First-principles data

At the r2SCAN level, BaZnSi3 (space group I4mm) (on the lattice of BaZnAl3) shows an average nearest-neighbor distance ⟨d$_{NN}$⟩ of 2.715 Å and an average Si-site bond length (first coordination sphere) of 2.577 Å.
According to PBEsol, barium cadmium sulfide (BaCd$_2$S$_3$) (space group Immm, no. 71) has a wavenumber of the lowest-lying optical phonon at the Brillouin zone centre (negative if imaginary) of -124.3 cm-1.
At the r2SCAN+rVV10 level, AlWN3 (space group Ama2) shows a calculated energy band gap of 1.8 eV.
At the rVV10 level, CuC$_2$NH$_2$Br (space group P-1, no. 2) (+1.2% biaxial strain in the (010) plane) shows a ΔE vs. the undeformed cell of 0.221 meV per atom and a ⟨σ$_∥$⟩ (tension positive) of 0.223 GPa.
At the PBEsol level, CsICl$_2$ (space group R-3m, no. 166) shows a max. Γ phonon freq. (computed cell) of 265.1 cm-1 and an enthalpy of mixing ΔH$_{mix}$ from the R-3m end members CsCl$_3$ and CsI$_3$ of -159.9 meV per atom.
At the HSE06 level, Sc2BiO2 (space group I4/mmm) shows a calculated energy band gap of 0.0 eV.
At the r2SCAN+SOC level, Ta3AlC2 (space group P63/mmc) (+1.5% uniaxial strain along [0001]) shows a calculated energy band gap of 0.0 eV.
According to r2SCAN, Ba$_2$ScO$_3$Cl (space group P4/nmm, no. 129) has an electron band mass of 0.60 m_e.
At the PET-OMat-S (machine-learned potential) level, manganese silicide (Mn$_5$Si) (space group Cmmm, no. 65) (remark: without LO-TO splitting) shows a maximum zone-center phonon frequency (no LO-TO splitting) of 368 cm-1.
According to PET-MAD-S 1.6 (machine-learned potential), TiNb3C2P2 (space group P3m1) has a B$_0$ of 199 GPa.
According to evGW@r2SCAN, scandium indium aluminum nitride (ScInAl$_2$N$_4$) (space group C2/m, no. 12) (+1.6% biaxial strain in the (100) plane, other dimensions held) has a calculated energy band gap of 3.7 eV.
At the rVV10 level, lanthanum platinum iodide (LaPtI) (space group P-3m1, no. 164) (+2.25% biaxial strain in the (0001) plane) shows a V/N of 34 Å³/atom.
At the r2SCAN+D3(BJ) level, hexagonal GaS (-2.25% uniaxial strain along [0001], other dimensions held) shows an average nearest-neighbor distance ⟨d$_{NN}$⟩ of 2.323 Å, a min. Ga–1NN distance of 2.323 Å and a distance from gallium to the furthest atom in its first coordination sphere of 2.427 Å.
At the HSE06 level, the Nb-Rh-Al compound NbRh$_4$Al$_5$ (space group P4/mmm, no. 123) (remark: without LO-TO splitting) shows a maximum zone-center phonon frequency (no LO-TO splitting) of 417 cm-1.
At the r2SCAN+SOC level, MgCdZr2Zn2 (space group Imma) shows a V/N of 19 Å³/atom.
At the BEEF-vdW level, hafnium zirconium oxide (Hf$_3$ZrO) (space group Pm-3m, no. 221) shows an electronic density of states near the Fermi level (within about 0.2 eV) of 0.716 states/eV per atom.
At the PET-MAD-S 1.6 (machine-learned potential) level, ZrTi3Cu4 (space group P4mm) shows a V/N of 15 Å³/atom.
According to HSE06, the Au-Ag compound Au$_3$Ag$_2$ (space group I4/mmm, no. 139) has a wavenumber of the lowest-lying optical phonon at the Brillouin zone centre (negative if imaginary) of 45.16 cm-1.
According to BEEF-vdW, AgSb$_2$F$_{12}$ (space group P-1, no. 2) has an electronic density of states near the Fermi level (within about 0.4 eV) of 0.269 states/eV per atom.
At the r2SCAN level, CsLuSeTe (space group R3m) shows a density of 6.120 g cm⁻³, an average nearest-neighbor distance ⟨d$_{NN}$⟩ of 3.119 Å, a cell parameter a of 4.295 Å, a c-axis length of 26.21 Å and an average distance from the Lu site to its 6 nearest neighbors of 2.957 Å.
According to HSE06, La2Rh3Pt (space group R-3m) (remark: without LO-TO splitting) has a maximum zone-center phonon frequency (no LO-TO splitting) of 233 cm-1.
At the PBEsol level, SrLa$_2$S$_2$F$_4$ (space group I4/mmm, no. 139) (+1% biaxial strain in the (001) plane) shows a wavenumber of the lowest-lying optical phonon at the Brillouin zone centre (negative if imaginary) of 71.27 cm-1.
At the PET-OMat-S (machine-learned potential) level, the Hf-Li-Zn compound HfLiZn (space group P-6m2, no. 187) shows a wavenumber of the lowest-lying optical phonon at the Brillouin zone centre (negative if imaginary) of 87.57 cm-1.
According to PBEsol, chromium germanide (CrGe$_2$) (space group P6$_2$22, no. 180) has an elastic constant C$_{33}$ of 339.8 GPa, an elastic constant C$_{44}$ of 110.8 GPa, a VRH Poisson's ratio of 0.225, a longitudinal sound speed in the polycrystalline material of 6.166 km s⁻¹, a v$_t$ (polycrystal) of 3.675 km s⁻¹ and a Debye temperature Θ$_D$ from the average sound velocity of 509.0 K.
At the PBEsol level, the Ti-Pt compound Ti$_2$Pt$_3$ (space group C2/m, no. 12) shows a V/N of 15 Å³/atom.
At the r2SCAN level, yttrium scandium gallium nitride (Y$_3$Sc$_2$GaN$_6$) (space group P4/mmm, no. 123) (on the lattice of Y3Sc2InN6) shows a calculated energy band gap of 0.7 eV.
At the r2SCAN+D3(BJ)-ATM level, CsRb$_3$TeSe (space group I2$_1$2$_1$2$_1$, no. 24) shows an enthalpy of formation of -1.2 eV atom⁻¹.
According to AM05, the Ta-Mn-Ru compound TaMnRu$_2$ (space group P4/mmm, no. 123) has a calculated energy band gap of 0.0 eV.
At the r2SCAN level, CuInSiGeO$_6$ (space group R3, no. 146) shows a V/N of 9 Å³/atom.
At the PBEsol level, the Mn-Fe-Al compound Mn$_3$FeAl$_4$ (space group P4/mmm, no. 123) (+1.5% biaxial strain in the (110) plane) (remark: without LO-TO splitting) shows a maximum zone-center phonon frequency (no LO-TO splitting) of 360 cm-1.
According to PBEsol, vacancy-ordered double perovskite Cs$_2$SnBr$_6$ has a wavenumber of the lowest-lying optical phonon at the Brillouin zone centre (negative if imaginary) of 30.16 cm-1 and an extraordinary minus ordinary refractive index of 0.000.
According to PBEsol, gold silver tin antimonide (AuAg$_2$Sn$_2$Sb) (space group R-3m, no. 166) (remark: without LO-TO splitting) has a maximum zone-center phonon frequency (no LO-TO splitting) of 158 cm-1.